Crystal, System, Method, Remark, Result
a-Ga-Zn-O (cation ratio Ga:Zn = 5:1), "O atom (bonded to 3 Ga; 3.53 Å from the defect) at an O vacancy (charge 0; the missing O was bonded to 3 Ga; nearest metals Ga at 1.2 Å, Ga at 1.7 Å, Ga at 2.6 Å, Ga at 3.1 Å and Ga at 3.1 Å)", LAK on r²SCAN geometries, such values missed their lab check; a learned potential made the glass; includes a lasting rearrangement of the glass, oxygen-17 quadrupolar coupling C_Q 4.92 MHz
tetragonal P42/nmc ZrO2 co-doped with La on 6.25% of cation sites and Cl on 3.12% of anion sites, "zero external stress, random alloy modelled by one Zr30La2O62Cl2 SQS", r²SCAN+rVV10, "the tetragonal cell is distorted, and is tetragonal only on average", average effective coordination number of La 7.3; average first-shell bond length of La 2.432 Å; average effective coordination number of Zr 6.5; average first-shell bond length of Zr 2.150 Å; average effective coordination number of Cl 3.5; average first-shell bond length of Cl 2.621 Å
α-cristobalite SiO2(101) with 4.9 single silanols per nm², "reaction O-Si(NMe2)3* + H2O → O-Si(NMe2)2(OH)* + HNMe2 (co-reactant's ligand exchange; following O-H* + Si(NMe2)4 → O-Si(NMe2)3* + HNMe2; the grafted Si is bonded to one O of the surface), 1.63 nm² cell", transition-state theory on HSE06-D3(BJ)//r²SCAN+rVV10 with a ωB97M-V cluster correction, r2SCAN+rVV10 missed its lab check on barriers, log10(k/s⁻¹) from the adsorbed state at 300 °C 0.4; log10(k/s⁻¹) from the adsorbed state at 400 °C 2.1
sapphire (Al2O3), "complex of a carbon-for-oxygen substitution and a gallium-for-aluminum substitution (C_O–Ga_Al), charge +3, spin 1/2, about C1 symmetry, nucleus: Al with 5 O at 1.76 to 2.08 Å and 1 C at 2.16 Å, 2.16 Å from the atom with the most spin", DD-PBE0 on HSE06 geometries, the isotropic part lacks core polarization, ²⁷Al Fermi contact coupling A_iso 29.2 MHz; axial part b of the aluminum-27 hyperfine interaction (A∥ = A_iso + 2b) 5.25 MHz
Pt(111)/Pca2_1-Hf0.5Zr0.5O2(111)/Pt(111) junction in short circuit, "6 cation planes thick, ordered alloy, fcc Pt strained to fit the film, abrupt single-domain model, polarization counted from cubic fluorite, with 1/2 H added for each outermost cation at its top interface", RPBE on r²SCAN+rVV10 geometries, not checked against measurements; an electrode reconstructed, "ΔΦBn (mean of top and bottom interfaces, up minus down polarization) 0.06 eV; areal energy difference ΔE/A (polarised up minus polarised down) 0.07 J m-2"
heavily Te-doped InN (P6₃mc) at a doping level of 8.9×10²⁰ cm⁻³ (2.78% of N replaced), "periodic charge-neutral doping, pristine r2SCAN lattice constants, SOC not included", TASK on r²SCAN geometries, not checked against measurements, Fermi level position with respect to the conduction band edge (EF − Ec) 1.522 eV
abstraction Al(CH3)3(g) + NH2(g) → Al(CH2)(CH3)2(g) + NH3(g), -, transition-state theory with Eckart tunneling on PBE0-D3(BJ)//ωB97X-D3(BJ), "overstated, as the saddle lies below the reactants", log10(k∞/cm³ molecule⁻¹ s⁻¹) at 100 °C -9.2; log10(k∞/cm³ molecule⁻¹ s⁻¹) at 200 °C -9.4; log10(k∞/cm³ molecule⁻¹ s⁻¹) at 300 °C -9.7; log10(k∞/cm³ molecule⁻¹ s⁻¹) at 400 °C -10.1
a-HfO2 (6.7 F/nm²), "O atom (bonded to Mo, and to Hf of the surface; one of 2 alike) of intact adsorbed MoO2Cl2, coverage = 0.84/nm2", PBEsol ΔSCF on r²SCAN+rVV10 geometries, "not checked against measurements; one small patch, and a learned potential made the glass; the surface is metastable, as it has a lower form; at best metastable, as a reacted form is lower; less sure, as electrons probably drifted into a level that the hole pulls down", O 1s core-electron binding energy shift (ΔCEBE) relative to O bound to Mo in an isolated MoO2Cl2 molecule -0.34 eV
ZnTe (F-43m) with I on 3.12% of the Te sites (5.6×10²⁰ cm⁻³), "periodic array of neutral dopants, at the undoped r2SCAN+rVV10 lattice", r2SCAN, "not checked against measurements; rough, as the carriers share unlike valleys", mean linear strain ε_lin if the fixed-cell constraint were released 0.333 %; lattice strain Δa/a0 normalised by the number of dopant atoms per unit volume 5.99 Å^3; calculated Eg(strained) − Eg(unstrained) for the dopant-induced lattice strain alone -0.051 eV
bilayer of GaSe-type GaInS2 (S-In-Ga-S from the bottom) on GaSe in AbbA AccA stacking, "stacking notation starts at the bottom, capitals mark anions, common in-plane lattice imposed on the layers", rev-vdW-DF2, not checked against measurements; sensitive to the choice of valence shells, E_rel vs. AbbA BaaB stacking 67.19 meV per unit cell; perpendicular distance between facing atomic planes of neighbouring layers 3.741 Å
a single Sb adatom at a B step (with a triangular microfacet) of Pd(111), -, transition-state theory on r²SCAN+rVV10 with PBEsol's prefactor, this method missed its lab check on barriers; the slab's magnetism may be an artefact, step-edge diffusion hop rate per path along the lower side of the step at 25 °C 59 s⁻¹; step-edge diffusion hop rate per path along the lower side of the step at 100 °C 7700 s⁻¹; step-edge diffusion hop rate per path along the lower side of the step at 250 °C 2e+06 s⁻¹; step-edge diffusion hop rate per path along the lower side of the step at 400 °C 4.3e+07 s⁻¹
zircon-type HfSiO4, "complex of an yttrium-for-hafnium substitution and an yttrium-for-hafnium substitution (Y_Hf–Y_Hf), charge 0, spin 1, about C2h symmetry, nucleus: O with 1 Si at 1.62 Å, 1 Hf at 2.10 Å and 1 Y at 2.33 Å, 2.88 Å from the atom with the most spin, mean of 4 alike", HSE06, -, ¹⁷O Fermi contact term -1.08 MHz; anisotropic ¹⁷O hyperfine coupling constant b (A∥ = a + 2b) -1.68 MHz; ¹⁷O quadrupolar coupling constant CQ -3.33 MHz; EFG asymmetry (Vxx − Vyy)/Vzz 0.08; ∫(ρ↑ − ρ↓) dV over the atom's Voronoi cell 0.017 electrons; p-orbital spin population in the atom's PAW sphere 0.016 electrons